formula & case & functional & remark & result \\
\hline
an N vacancy with added 2 F near the interface of Si3N4 on Si(001) & 0.1 Å into the Si from interface 1 & HSE06 hybrid DFT & one site in one model; one charge is only metastable; this method missed its lab check & transition level above valence band of Si (0/-1) 1.28 eV \\
near-interface V_O in a HfO$_2$/SiO$_2$/Si(110) heterostructure & 2.9 Å into the amorphous HfO2 from interface 2, the first interface of SiO2 with HfO2, at a site bonded to 4 Hf & HISS & one site in one model; one charge is only metastable; the glass itself may hold the carrier; the defect moves or rebonds away from this site; a nearby site is lower; a lower state of another sort isn't counted; a lower structure may be missing; the same calculation in HSE06 missed its lab check & transition level above valence band of Si (+2/0) 2.30 eV \\
interstitial H near the Si$_4$O$_5$N$_2$/Si(001) interface & 0.1 Å into the Si from interface 1, bonded to 1 N at charge +1, bonded to 1 Si at charge -1 & HISS & one site in one model; the same calculation in HSE06 missed its lab check & transition level above valence band of Si (+1/-1) 1.34 eV \\
a regular Si-Si bond with added H and OH near the interface of nitrided SiO2 on Si(001) & 1.2 Å into the Si from interface 1 & TASK & one site in one model; one charge is only metastable; a lower structure may be missing; its rebonding leaves an atom further out short of a bond; the defect moves or rebonds away from this site; the same calculation in HSE06 missed its lab check & transition level above valence band of Si (0/-1) 2.53 eV; transition level above valence band of Si (0/-2) 1.98 eV; transition level above valence band of Si (-1/-2) 1.42 eV \\
Si dangling bond (backed by two Si and one O) with P in place of the Si near the interface of HfO2 on Si(001) & 0.5 Å into the Si from interface 1, the upper (001) face of Si against HfO2 & HSE06 hybrid DFT & one site in one model; one charge is only metastable; this method missed its lab check & transition level above valence band of Si (0/-1) 1.29 eV \\
near-interface V_O in a Hf$_{0.5}$Zr$_{0.5}$O$_2$/SiO$_2$/Si(001) heterostructure & 2.3 Å into the amorphous SiO2 from interface 3, the second interface of SiO2 with Hf0.5Zr0.5O2, at a site bonded to 2 Si & r2SCAN meta-GGA & one site in one model; one charge is only metastable; not converged with the cell's size; the same calculation in HSE06 missed its lab check & transition level above valence band of Si (+1/0) -1.25 eV \\
a Ge vacancy near the interface of pseudomorphic Si0.5Ge0.5 on Si(001) & 4.9 Å into the Si0.5Ge0.5 from interface 1, at a site bonded to 2 Ge + 2 Si & HSE06 hybrid DFT & one site in one model; this method missed its lab check & transition level above valence band of Si (-1/-2) 1.04 eV; transition level below conduction band of Si (-1/-2) 0.09 eV \\
H-decorated O vacancy close to the interface of Al$_2$O$_3$ on Si(001) & 0.2 Å into the amorphous Al2O3 from interface 1, the upper (001) face of Si against Al2O3 & r2SCAN meta-GGA & one site in one model; a metastable level in HSE06; its depth differs with its charge; the same calculation in HSE06 missed its lab check & transition level above valence band of Si (0/-1) 0.47 eV \\